Calculated properties

- ordered Hg0.5Zn0.5S (No. 160), bands: hse06, direction: fastest, kelvin: 300, field: 100, length: 50: ensemble Monte Carlo (on r²SCAN's valleys corrected by HSE06) electron ⟨v⟩ over the first 50 nm travelled at F = 100 kV/cm 3.03 10⁷ cm/s, longitudinal electron mobility (∥ E, Monte Carlo) 640 cm²/(V s)